DFT results

CsCl-type PrMg(110) grown on cubic Mg<sub>2</sub>Ge(111) by r²SCAN+rVV10 (remark: this method failed a lab check: work of separation) → work of separation W<sub>sep</sub> 1.27 J/m^2
orthorhombic IrSi(010) grown on hexagonal MoS<sub>2</sub>(0001) by r²SCAN+rVV10 (remark: this method failed a lab check: work of separation) → work of separation W<sub>sep</sub> 1.46 J/m^2